Calculated properties

rSCAN run on cubic BN, (1 1 0) face, 10.2 Å thin film (remark: doubtful: it includes the strain energy of another functional's geometry) finished: γ_surf = 3.01 J/m2
PET-OMAD-S (machine-learned potential) run on B1 CNb, (0 0 1) face, 6.7 Å thin film finished: γ_surf = 1.50 J/m2; vs measured: CNb (Fm-3m): mean surface energy = 2.35 J/m²
LDA (VWN) run on hexagonal La2O3 (P-3m1), (0001) surface, 6.0 Å film (remark: doubtful: it includes the strain energy of another functional's geometry) finished: γ_surf = 0.95 J/m2
MACE-MPA-0 (machine-learned potential) run on KSn2AsBr2 (P-6m2), (11-20) surface, 4.2 Å film finished: γ_surf = 0.18 J/m2
PBE run on Ag2BaS4Sn (I222), (0 0 1) face, 4.2 Å thin film finished: γ_surf = 0.24 J/m2
PBEsol run on ordered Sn0.5Ge0.5N (Ima2), (0 1 0) face, 7.7 Å thin film finished: γ_surf = 1.17 J/m2
PET-OMat-S (machine-learned potential) run on AgAl (R-3m), (11-20) face, 4.4 Å thin film finished: γ_surf = 0.92 J/m2
PBEsol run on CNbPTa (P-6m2), (11-20) face, 6.1 Å thin film (remark: doubtful: the cells may differ in a second way, such as a distortion that only some of them made, so their differences needn't come from the stated change) finished: γ_surf = 0.57 J/m2
PBEsol run on GeSiO4 (P21), (001) surface, 21.1 Å film finished: γ_surf = 1.57 J/m2
vdW-DF2 run on RuCuAl4 (R-3m), (11-20) surface, 4.1 Å film (remark: doubtful: it includes the strain energy of another functional's geometry) finished: γ_surf = 1.22 J/m2
MEAM (force field) run on PdNi4 (C2/m), (001) surface, 10.6 Å film finished: γ_surf = 2.00 J/m2
PBEsol run on NbAs (I41md), (100) surface, 5.2 Å film finished: γ_surf = 2.59 J/m2
PBE run on CuIr2 (I4/mcm), (1 0 1) face, 3.5 Å thin film (remark: doubtful: it includes the strain energy of another functional's geometry) finished: γ_surf = 1.28 J/m2
vdW-DF-cx run on O2Zr (P42/nmc), (1 0 0) face, 9.1 Å thin film (remark: doubtful: it includes the strain energy of another functional's geometry) finished: γ_surf = 1.70 J/m2; vs measured: O2Zr (tetragonal, P42/nmc): mean surface energy = 0.9 J/m² (nanostructure, surface enthalpy, nanocrystalline samples, area from XRD crystallite size, oxide melt solution calorimetry)
r2SCAN run on orthorhombic GeNi (Pnma), (0 0 1) face, 8.6 Å thin film finished: γ_surf = 1.57 J/m2
PET-OMat-S (machine-learned potential) run on GeLi2PbS4 (I-42m), (1 0 0) face, 13.0 Å thin film finished: γ_surf = 0.34 J/m2
WC run on L12 Ni3Pd (Pm-3m), (111) surface, 6.3 Å film (remark: doubtful: it includes the strain energy of another functional's geometry) finished: γ_surf = 2.24 J/m2
PET-MAD-S 1.6 (machine-learned potential) run on hexagonal MoP, (11-20) face, 8.0 Å thin film finished: γ_surf = 2.56 J/m2
r²SCAN+D3(BJ) run on ordered In0.75Ga0.25Bi (I-42m), (0 0 1) face, 9.8 Å thin film (remark: doubtful: it includes the strain energy of another functional's geometry) finished: γ_surf = 0.27 J/m2
PET-OMat-S (machine-learned potential) run on C3Nb2Ta (I4/mmm), (0 0 1) face, 20.2 Å thin film finished: γ_surf = 1.22 J/m2
PBEsol run on CuO (P42/mmc), (1 0 1) face, 5.1 Å thin film finished: γ_surf = 0.63 J/m2
r²SCAN+rVV10 run on Cu3Ni (Pm-3m), (1 1 1) face, 4.1 Å thin film (remark: doubtful: it includes the strain energy of another functional's geometry) finished: γ_surf = 2.01 J/m2
PBE run on InGaNSb (P3m1), (11-20) surface, 3.9 Å film finished: γ_surf = 0.19 J/m2
MACE-MPA-0 (machine-learned potential) run on IrNiRuSi6 (Imm2), (1 0 0) face, 5.8 Å thin film finished: γ_surf = 1.31 J/m2
SevenNet-0 (machine-learned potential) run on Mo2Si6W (C222), (0 0 1) face, 6.6 Å thin film finished: γ_surf = 1.11 J/m2
r2SCAN run on CsTlClI (P4mm), (110) surface, 6.8 Å film finished: γ_surf = 0.08 J/m2
PW91 run on β-AsLiSe2, (0 1 0) face, 10.8 Å thin film (remark: doubtful: it includes the strain energy of another functional's geometry) finished: γ_surf = 0.15 J/m2
PET-OMat-S (machine-learned potential) run on AgAuNb2Sc2 (Cm), (0 1 0) face, 7.6 Å thin film finished: γ_surf = 1.42 J/m2
r2SCAN run on CuIn4 (Ccce), (110) surface, 5.4 Å film (remark: doubtful: it includes the strain energy of another functional's geometry) finished: γ_surf = 0.50 J/m2
PET-MAD-S 1.6 (machine-learned potential) run on ordered Ga0.5Al0.5As (Cm), (0 1 0) face, 6.0 Å thin film finished: γ_surf = 0.81 J/m2
r2SCAN run on CaGaPt (Pnma), (0 1 0) face, 8.8 Å thin film finished: γ_surf = 1.06 J/m2
MACE-MPA-0 (machine-learned potential) run on C2TaZr (R-3m), (11-20) face, 8.0 Å thin film finished: γ_surf = 3.01 J/m2